DFT results

## CuPt-ordered GaAs0.5P0.5 (R3m, rhombohedral)
an independent-particle absorption spectrum (r2SCAN, shifted to HSE06's gap) results
electronic permittivity by independent particles: 9.66
long-wave birefringence by independent particles: 0.002
long-wave refractive index by independent particles: 3.11
spread of the onset of absorption between polarisations: 0.01 eV
calculated height of the onset of absorption above the band gap: 0.23 eV

## silver aluminate (AgAlO2) (I-42d, tetragonal), gap: HSE06, wavelength: 532, thickness: 500
r2SCAN with independent particles and HSE06's gap results
electronic permittivity by independent particles: 3.56

## antimony sulfobromide (SbSBr) (Pnma, orthorhombic)
an independent-particle absorption spectrum (r2SCAN+D4, shifted to HSE06's gap) results
electronic permittivity by independent particles: 7.85
long-wave birefringence by independent particles: 0.440
long-wave refractive index by independent particles: 2.80
calculated height of the onset of absorption above the band gap: 0.22 eV

## KBeB3C2 (P212121)
an independent-particle absorption spectrum (r2SCAN+rVV10, shifted to HSE06's gap) results
electronic permittivity by independent particles: 5.81
long-wave birefringence by independent particles: 0.162
long-wave refractive index by independent particles: 2.41
spread of the onset of absorption between polarisations: 0.86 eV
calculated height of the onset of absorption above the band gap: 0.87 eV

## ordered W0.5Mo0.5Se2 (Pmma, orthorhombic)
r2SCAN+D4 with independent particles and r2SCAN+D4's gap results
electronic permittivity by independent particles: 13.23
spread of the onset of absorption between polarisations: 0.84 eV

## SrAs (P-62m, hexagonal)
r2SCAN+rVV10 with independent particles and r2SCAN+rVV10's gap results
electronic permittivity by independent particles: 8.13
spread of the onset of absorption between polarisations: 0.17 eV

## NaGeNS (Pmn21, orthorhombic)
r2SCAN+rVV10 with independent particles and HSE06's gap results
electronic permittivity by independent particles: 4.56
limiting solar efficiency of a film 500 nm thick: 17.9 %
absorption coefficient at 589 nm: 1.26 per μm

## CaAl2Se4 (I422, tetragonal)
r2SCAN with independent particles and G0W0's gap results
electronic permittivity by independent particles: 5.04
Abbe number: 22.2
spread of the onset of absorption between polarisations: 0.05 eV
absorption coefficient at 230 nm: 19.01 per μm

## Cd(HCO2)(OH) (Pmn21, orthorhombic), gap: HSE06, wavelength: 589, thickness: 500
r2SCAN with independent particles and HSE06's gap results
electronic permittivity by independent particles: 2.86

## Ba3In2UO9 (P-3m1, trigonal)
r2SCAN+rVV10 with independent particles and HSE06's gap results
electronic permittivity by independent particles: 4.07
Abbe number: 30.9
spread of the onset of absorption between polarisations: 0.15 eV
limiting solar efficiency of a film 500 nm thick: 0.7 %
absorption coefficient at 589 nm: 0.00 per μm

## SrCaSi (Pnma, orthorhombic)
r2SCAN with independent particles and r2SCAN's gap results
electronic permittivity by independent particles: 13.03
spread of the onset of absorption between polarisations: 0.75 eV

## magnesium hexafluorotitanate (MgTiF6) (R-3, rhombohedral)
r2SCAN with independent particles and HSE06's gap results
electronic permittivity by independent particles: 2.25
Abbe number: 49.2
spread of the onset of absorption between polarisations: 0.00 eV
absorption coefficient at 589 nm: 0.00 per μm